orthorhombic Sr2CuAsP (Pmmn, no. 59)
functional: r2SCAN+rVV10
bulk modulus: 55 GPa

orthorhombic FeRu3 (Pmmn, no. 59)
functional: r²SCAN
bulk modulus: 269 GPa

In4Te3Se (P2/c)
functional: r2SCAN+rVV10
bulk modulus: 52 GPa

Rh3Zn2Ga (Cmmm)
functional: r²SCAN
bulk modulus: 203 GPa

trigonal Ta6C5 (P3112, no. 151)
functional: r²SCAN
bulk modulus: 283 GPa

tetragonal TbTiGe (I4/mmm, no. 139)
functional: r²SCAN
bulk modulus: 91 GPa

orthorhombic MgCdSnO4 (Imma, no. 74)
functional: r²SCAN
bulk modulus: 142 GPa

orthorhombic Hg2BeTe3 (Cmc21, no. 36)
functional: r2SCAN+rVV10
bulk modulus: 48 GPa

monoclinic SrSbO2F (P21/m, no. 11)
functional: r²SCAN
bulk modulus: 37 GPa

tetragonal Ir5Sn6Bi (I4mm, no. 107)
functional: r²SCAN
bulk modulus: 151 GPa

trigonal CaMnTeO6 (P-31c, no. 163)
functional: r2SCAN+U
bulk modulus: 117 GPa

tetragonal LiNdTiO4 (P4/nmm, no. 129)
functional: r²SCAN
bulk modulus: 135 GPa

Mg2Pd3Si (R-3m)
functional: r²SCAN
bulk modulus: 131 GPa

HfMoC2 (R3m)
functional: r²SCAN
bulk modulus: 294 GPa

ZnMnO3 (R-3)
functional: r2SCAN+U
bulk modulus: 192 GPa

triclinic C10H15LiO2S (P-1, no. 2)
functional: r2SCAN+rVV10
bulk modulus: 11 GPa

tetragonal ordered Ta0.8Nb0.2Mn (P4/mmm, no. 123)
functional: r²SCAN
bulk modulus: 250 GPa

rhombohedral BaCa6O(AsO4)4 (R-3m, no. 166)
functional: r²SCAN
bulk modulus: 92 GPa

monoclinic Hf2TiSe4 (C2/m, no. 12)
functional: r²SCAN
bulk modulus: 71 GPa

tetragonal Sr2Ag3Zn4Sn (P-4m2, no. 115)
functional: r²SCAN
bulk modulus: 58 GPa

tetragonal La2Au4ZnSi3 (P-4m2, no. 115)
functional: r²SCAN
bulk modulus: 114 GPa

triclinic Sn2Si2O7 (P-1, no. 2)
functional: r²SCAN
bulk modulus: 102 GPa

hexagonal Ho2NiAs2 (P63/mmc, no. 194)
functional: r²SCAN
bulk modulus: 105 GPa

WMoSe3S (P3m1)
functional: r2SCAN+rVV10
bulk modulus: 53 GPa